Computed values

PBEsol predicts that rhombohedral Ge$_{3}$C in R-3m has a C$_{33}$ of 227.6 GPa, a C$_{44}$ of 53.07 GPa, a VRH Poisson's ratio of 0.243, an empirically estimated Vickers hardness of 8.676 GPa, an aggregate compressional wave velocity V$_{P}$ of 5.522 km/s and a v$_{t}$ (polycrystal) of 3.216 km/s. PBEsol gives rhombohedral AlInS$_{2}$ in R-3m a C$_{33}$ of 120.7 GPa, a C$_{44}$ of 14.61 GPa, a VRH Poisson's ratio of 0.322, an aggregate compressional wave velocity V$_{P}$ of 4.746 km/s, a v$_{t}$ (polycrystal) of 2.431 km/s and an elastic Debye temperature θ$_{D}$ of 299.5 K. PBEsol gives tetragonal CdMg$_{4}$S$_{4}$Se in I-4m2 a C$_{33}$ of 66.57 GPa, a C$_{44}$ of 25.73 GPa, a VRH Poisson's ratio of 0.360, an aggregate compressional wave velocity V$_{P}$ of 5.198 km/s, a v$_{t}$ (polycrystal) of 2.428 km/s and an elastic Debye temperature θ$_{D}$ of 283.5 K. PBEsol predicts that LaW2Si2C in P4/mmm has a C$_{33}$ of 318.2 GPa, a C$_{44}$ of 100.8 GPa, a direction-averaged Drude plasma frequency of 4.030 eV, a ħω_p,ab of 4.218 eV, an unscreened plasma frequency along c of 3.626 eV and a directionally averaged resistivity–mean free path product of 15.43 10⁻¹⁶ Ω m². PBEsol gives tetragonal BaCaPt$_{2}$N$_{2}$ in P-4m2 a C$_{33}$ of 123.1 GPa, a C$_{44}$ of 34.38 GPa, a direction-averaged Drude plasma frequency of 4.418 eV, a ħω_p,ab of 5.389 eV, a directionally averaged resistivity–mean free path product of 17.71 10⁻¹⁶ Ω m² and a basal-plane resistivity scaling figure of merit (ρ$_{0λ}$) of 11.94 10⁻¹⁶ Ω m². PBEsol gives tetragonal ZrAuGe$_{2}$ in P4/nmm a C$_{33}$ of 182.4 GPa, a C$_{44}$ of 64.36 GPa, a VRH Poisson's ratio of 0.303, an aggregate compressional wave velocity V$_{P}$ of 4.529 km/s, a v$_{t}$ (polycrystal) of 2.410 km/s and an elastic Debye temperature θ$_{D}$ of 307.8 K. PBEsol gives trigonal Ta$_{2}$V$_{2}$CN$_{3}$ in P3m1 a C$_{33}$ of 852.2 GPa, a C$_{44}$ of 204.4 GPa, a VRH Poisson's ratio of 0.227, an aggregate compressional wave velocity V$_{P}$ of 7.580 km/s, a v$_{t}$ (polycrystal) of 4.506 km/s and an elastic Debye temperature θ$_{D}$ of 696.1 K. PBEsol predicts that trigonal Co$_{2}$Ga$_{3}$ in P-3m1 has a C$_{33}$ of 331.5 GPa, a C$_{44}$ of 66.26 GPa, a VRH Poisson's ratio of 0.293, an aggregate compressional wave velocity V$_{P}$ of 5.606 km/s, a v$_{t}$ (polycrystal) of 3.034 km/s and an elastic Debye temperature θ$_{D}$ of 425.8 K. PBEsol predicts that tetragonal Mg$_{2}$CdZnO$_{4}$ in P-4m2 has a C$_{33}$ of 139.2 GPa, a C$_{44}$ of 52.08 GPa, a VRH Poisson's ratio of 0.372, an aggregate compressional wave velocity V$_{P}$ of 5.986 km/s, a v$_{t}$ (polycrystal) of 2.698 km/s and an elastic Debye temperature θ$_{D}$ of 386.8 K. PBEsol gives rhombohedral Al$_{4}$P$_{3}$As in R-3m a C$_{33}$ of 156.8 GPa, a C$_{44}$ of 61.30 GPa, a VRH Poisson's ratio of 0.278, an aggregate compressional wave velocity V$_{P}$ of 7.058 km/s, a v$_{t}$ (polycrystal) of 3.913 km/s and an elastic Debye temperature θ$_{D}$ of 510.0 K. PBEsol gives trigonal YScAu$_{2}$Ga$_{2}$ in P-3m1 a C$_{33}$ of 137.1 GPa, a C$_{44}$ of 47.03 GPa, a direction-averaged Drude plasma frequency of 4.348 eV, a ħω_p,ab of 4.265 eV, an unscreened plasma frequency along c of 4.509 eV and a directionally averaged resistivity–mean free path product of 16.65 10⁻¹⁶ Ω m². PBEsol gives tetragonal PoAlGaTe$_{4}$ in I-4 a C$_{33}$ of 64.52 GPa, a C$_{44}$ of 17.57 GPa, a VRH Poisson's ratio of 0.163, an aggregate compressional wave velocity V$_{P}$ of 2.740 km/s, a v$_{t}$ (polycrystal) of 1.739 km/s and an elastic Debye temperature θ$_{D}$ of 181.2 K.